First-principles data

Q: What does RPBE give for the complex formed by Cl on the Se site and Cl on the Se site (ClSe–ClSe) in 2H-WSe2 [P6_3/mmc] (D_3h-symmetric center with q = 0, 2H host with measured lattice constants) (remark: the structure may be metastable in r2SCAN)?
A: The average Cl–W distance over 3 neighbors for the second of the defect's two Cl atoms is 2.538 angstrom and the ⟨d(Cl–W)⟩ over 3 W neighbors of one of the defect's two Cl atoms is 2.537 angstrom.